## C10H8Br2Fe in P21, monoclinic, at 3 GPa
rVV10 results
lowest optical phonon at the zone centre (negative if imaginary): 44.29 cm⁻¹

## Ni3N2 in R-3c, rhombohedral
r2SCAN meta-GGA results
lowest optical phonon at the zone centre (negative if imaginary): -125.9 cm⁻¹

## Ta6InBi in Pm-3, cubic
DFT (PBEsol) results
lowest optical phonon at the zone centre (negative if imaginary): 66.21 cm⁻¹

## MnGa2SbO8 in Cmmm, orthorhombic
PET-OMat-S (machine-learned potential) results
lowest optical phonon at the zone centre (negative if imaginary): 80.51 cm⁻¹

## Sr3Ir in P6322, hexagonal
MACE-MPA-0 (machine-learned potential) results
lowest optical phonon at the zone centre (negative if imaginary): 53.60 cm⁻¹

## Pd3Pt2Fe3 in R-3m
MACE-MPA-0 (machine-learned potential) results
remark: not the ground state
lowest optical phonon at the zone centre (negative if imaginary): 58.51 cm⁻¹

## LaWO4 in I41/a, tetragonal
PET-OMat-S (machine-learned potential) results
lowest optical phonon at the zone centre (negative if imaginary): -38.74 cm⁻¹

## Au3NbSeTe3 in R3m, rhombohedral
MACE-MPA-0+D3(BJ) (machine-learned potential) results
lowest optical phonon at the zone centre (negative if imaginary): 16.54 cm⁻¹

## Co2NiSn in P4/mmm, tetragonal, with the lattice vectors of Co2NiGa
HSEsol results
lowest optical phonon at the zone centre (negative if imaginary): 162.4 cm⁻¹

## Cs3NaO8 in C2/m
r2SCAN meta-GGA results
lowest optical phonon at the zone centre (negative if imaginary): 37.19 cm⁻¹

## MnZn2InN in P4/mmm, tetragonal
MACE-MPA-0 (machine-learned potential) results
lowest optical phonon at the zone centre (negative if imaginary): -101.6 cm⁻¹

## MoCo3Si4 in R3, rhombohedral
MACE-MPA-0 (machine-learned potential) results
lowest optical phonon at the zone centre (negative if imaginary): 149.4 cm⁻¹

## Hg2Pb3SnS6 in P3m1, trigonal
PET-OMAD-S (machine-learned potential) results
lowest optical phonon at the zone centre (negative if imaginary): -59.95 cm⁻¹

## Ag5Al2 in C2/c
PET-OMAD-S (machine-learned potential) results
lowest optical phonon at the zone centre (negative if imaginary): 65.04 cm⁻¹

## ordered PbHgSe0.5Te1.5 in Cm, monoclinic
MACE-MPA-0 (machine-learned potential) results
lowest optical phonon at the zone centre (negative if imaginary): 13.30 cm⁻¹

## Nb2NiSb in P21/m
PET-OMat-S (machine-learned potential) results
lowest optical phonon at the zone centre (negative if imaginary): 68.88 cm⁻¹